Computed values

PET-OMat-S (machine-learned potential) predicts that Sr3Ag2Sn2P4 (P-3m1) has a ΔEf of -0.51 eV atom⁻¹.

MS1 gives FrK2TaO4 (I-42m) a ΔEf of -2.32 eV atom⁻¹.

r²SCAN gives tetragonal AgPdY₂ (No. 123) a ΔEf of -0.62 eV atom⁻¹.

LDA predicts that rhombohedral Al₃RuHf₂ (No. 166) has a ΔEf of -0.56 eV atom⁻¹.

HSE predicts that cubic Ag₅La (No. 216) (remark: doubtful: it includes the strain energy of another functional's geometry) has a ΔEf of -0.20 eV atom⁻¹.

r²SCAN predicts that orthorhombic CuTi₄AgPt₄ (No. 25) has a ΔEf of -0.66 eV atom⁻¹.

r²SCAN gives tetragonal Ru₃Nb₂Ti (No. 123) a ΔEf of -0.44 eV atom⁻¹.

GAM predicts that tetragonal RuZr₂Ti (No. 139) has a ΔEf of -0.25 eV atom⁻¹.

HSE gives tetragonal GaCuAg₄As (No. 123) (remark: doubtful: it relaxed to a cell whose proportions differ from the given one's by over 8%) a ΔEf of 0.06 eV atom⁻¹.

GGA-PBEsol gives cubic perovskite BaSiO3 (Pm-3m) a ΔEf of -2.65 eV atom⁻¹. When BaSiO3 (P212121) is measured, the formation enthalpy is -1618 kJ/mol (298 K).

r²SCAN gives cubic ordered BaZr₀.₅Ti₀.₅O₃ (No. 225) a ΔEf of -3.51 eV atom⁻¹.

SCAN+rVV10 predicts that rhombohedral SnGe₈C (No. 160) has a ΔEf of 0.33 eV atom⁻¹.

r²SCAN gives orthorhombic ordered Mg₀.₇₅Zn₀.₂₅Te (No. 25) a ΔEf of -0.92 eV atom⁻¹.

r2SCAN-L gives TiWCAs (P63mc) a ΔEf of -0.52 eV atom⁻¹.

r2SCAN+D3(BJ) predicts that monoclinic ordered ReS₁.₅Te₀.₅ (No. 6) has a ΔEf of -0.37 eV atom⁻¹.

GGA-PBEsol gives monoclinic NiSr₂BaS₃O (No. 15) a ΔEf of -1.65 eV atom⁻¹.

RPA@r2SCAN predicts that SrAgIn2Ge (I4mm) has a ΔEf of -0.35 eV atom⁻¹.

SevenNet-0 (machine-learned potential) gives trigonal ordered Cd₀.₂₅Zn₀.₇₅Se₀.₇₅Te₀.₂₅ (No. 156) a ΔEf of -0.61 eV atom⁻¹.

r²SCAN predicts that rhombohedral InRh₃Ca₂ (No. 166) has a ΔEf of -0.52 eV atom⁻¹.

r2SCAN+SOC predicts that monoclinic AgKAsCl₆ (No. 5) has a ΔEf of -0.99 eV atom⁻¹.

optPBE-vdW gives trigonal CuIrLaCa (No. 156) a ΔEf of -0.48 eV atom⁻¹.

LDA gives cotunnite-type CdF₂ (remark: doubtful: it includes the strain energy of another functional's geometry) a ΔEf of -2.31 eV atom⁻¹. In the lab, CdF2 (Fm-3m) shows a formation enthalpy of -164.9 kcal/mol (298 K).

HSE gives cubic Cu₂Na (No. 227) a ΔEf of 0.10 eV atom⁻¹.

MACE-MPA-0 (machine-learned potential) gives rhombohedral Cu₃Rh₂ (No. 166) a ΔEf of 0.20 eV atom⁻¹.

PET-MAD-S 1.6 (machine-learned potential) predicts that rhombohedral SnZr₂N (No. 166) has a ΔEf of -1.22 eV atom⁻¹.

PET-OMat-S (machine-learned potential) predicts that cubic Ba₂Sb (No. 225) has a ΔEf of -0.85 eV atom⁻¹.

BLYP gives rhombohedral HgK₂Rb₂P₂ (No. 166) a ΔEf of -0.56 eV atom⁻¹.

vdW-DF-C09 gives trigonal MoNbSeTe₃ (No. 156) a ΔEf of -0.46 eV atom⁻¹.

r2SCAN+rVV10 predicts that monoclinic K₂TlCsI₄ (No. 10) has a ΔEf of -1.65 eV atom⁻¹.

mBEEF gives FrKBrCl (P2/m) a ΔEf of -2.11 eV atom⁻¹.

vdW-DF2 predicts that trigonal Sn₅ZrO₃ (No. 157) has a ΔEf of -1.13 eV atom⁻¹.

rSCAN predicts that ThTl2F6 (P-62m) (remark: doubtful: it includes the strain energy of another functional's geometry) has a ΔEf of -3.39 eV atom⁻¹.